Task: estimate the DFT-r2SCAN result for an O atom (bonded to 3 Ga; 2.99 Å from the defect) at an O vacancy holding two H (charge +2; as one H on metal and a hydroxyl; the missing O was bonded to 1 In, 1 Ga and 1 Zn; nearest metals Ga at 1.8 Å, In at 2.4 Å, Zn at 2.5 Å, Zn at 3.0 Å and Ga at 3.6 Å) in InGaZnO₄ in the amorphous state (remark: such values missed their lab check; a learned potential made the glass).
Answer: ¹⁷O C_Q 6.11 MHz and asymmetry parameter η of the electric field gradient tensor 0.29

Q: What does LAK on r2SCAN geometries give for an O atom (bonded to 3 In and 1 Ga; 2.72 Å from the defect) at interstitial H (charge -1; as a hydroxyl; nearest metals In at 2.6 Å, Ga at 2.6 Å, Ga at 2.8 Å, In at 2.8 Å and In at 3.1 Å) in amorphous 10:1:1 indium-gallium-zinc oxide (remark: such values missed their lab check; a learned potential made the glass; it may ionize in a larger cell; metals trap two of the electrons, and in HSE06 such forms are almost never as stable as charge +1; includes a lasting rearrangement of the glass)?
A: The ¹⁷O C_Q is -2.35 MHz.

Task: estimate the LAK on r2SCAN geometries result for an O atom (bonded to 3 In and 1 Zn; 3.97 Å from the defect) at interstitial H (charge -1; as a hydroxyl; nearest metals Ga at 2.4 Å, Zn at 2.5 Å, Zn at 2.5 Å, In at 2.5 Å and Zn at 2.6 Å) in amorphous 2:1:3 indium-gallium-zinc oxide (remark: such values missed their lab check; a learned potential made the glass; it may ionize in a larger cell; metals trap two of the electrons, and in HSE06 such forms are almost never as stable as charge +1; includes a lasting rearrangement of the glass).
Answer: ¹⁷O C_Q 1.82 MHz

Task: estimate the HSE06 on r2SCAN geometries result for an O atom (bonded to 1 In and 2 Ga; to 1 In, 2 Ga and 1 Zn without the defect; 3.76 Å from the defect) at interstitial H (charge +1; as a hydroxyl; nearest metals Zn at 2.6 Å, In at 2.6 Å, In at 2.8 Å, Zn at 2.8 Å and Ga at 3.0 Å) in amorphous 1:1:2 indium-gallium-zinc oxide (remark: such values missed their lab check; a learned potential made the glass).
Answer: ¹⁷O C_Q 5.31 MHz

Task: estimate the DFT-r2SCAN result for an O atom (bonded to 2 In and 1 Ga; 2.83 Å from the defect) at an O vacancy (charge +2; the missing O was bonded to 1 Ga and 2 Zn; nearest metals Zn at 2.4 Å, Zn at 2.5 Å, Ga at 2.7 Å, In at 2.9 Å and Ga at 3.4 Å) in amorphous 5:1:3 indium-gallium-zinc oxide (remark: such values missed their lab check; a learned potential made the glass).
Answer: ¹⁷O C_Q 5.44 MHz and asymmetry parameter η of the electric field gradient tensor 0.47

Q: What does HSE06 on r2SCAN geometries give for an O atom (bonded to 2 In and 1 Ga at 1.83 to 2.13 Å) in a-In-Ga-O (cation ratio In:Ga = 1:1) (defect-free, quenched sample 3) (remark: such values missed their lab check; a learned potential made the glass)?
A: The ¹⁷O C_Q is 5.68 MHz.